Calculated properties

According to PBE+D3(BJ), BiSbSTe2 (R3m) has a hole conductivity effective mass (directional harmonic mean) of 0.135 m0, a Voigt–Reuss–Hill shear modulus of 24.55 GPa, a VRH Young's modulus of 61.20 GPa, an elastic stiffness constant C11 of 83.62 GPa and an elastic stiffness constant C12 of 23.71 GPa.